{"compound": "2×1 Si(001) surface (clean except at the reaction site)", "system": "loss peak (mostly the Ge-H stretch of GeH bonded to Ge and two Si) in the infrared difference spectrum (after less before, reacting groups only, field normal to the surface, 20 cm-1 line width) of the step H* + H* → H2(g) (at the two atoms of one dimer (Ge-H and Ge-H)), 2.4 nm² surface cell", "method": "r2SCAN+rVV10", "remark": "the product may have lower forms", "harmonic vibrational wavenumber ν̃ [cm⁻¹]": 2082}
{"compound": "monoclinic HfO2", "space_group": "P21/c", "system": "C on O's site next to In on Hf's site, charge +3, at a 3-fold site of O, C1 symmetry, local vibrational mode: the highest of 3", "method": "RPBE at r2SCAN's lattice", "remark": "its lab check passed, but had no case like this; the structure may be metastable in r2SCAN", "ω_harm [cm⁻¹]": 1008}
{"compound": "amorphous SiO2 surface model (OH coverage = 4.1 nm⁻²)", "system": "band of the O-H stretch of weakly hydrogen-bonded OH bonded to Si (2 modes per cell) at the reacting site after the step O-H* + O-MoCl4* → (O)2MoCl3* + HCl (earlier: MoCl5 binds at O-H and loses Cl as HCl), 1.5 nm² surface cell", "method": "PBEsol", "remark": "such values missed their lab check in r2SCAN+rVV10; one small patch, and a learned potential made the glass; the product may have lower forms", "intensity-weighted mean harmonic frequency [cm⁻¹]": 3485}
{"compound": "gaseous ClCO⁺", "system": "singlet, cation of: chloroformyl radical", "method": "ωB97X-D3(BJ)", "harmonic vibrational wavenumber (mode 1 of 4, in increasing order) [cm⁻¹]": 499, "harmonic vibrational wavenumber (mode 2 of 4, in increasing order) [cm⁻¹]": 500, "harmonic vibrational wavenumber (mode 3 of 4, in increasing order) [cm⁻¹]": 832, "harmonic vibrational wavenumber (mode 4 of 4, in increasing order) [cm⁻¹]": 2374}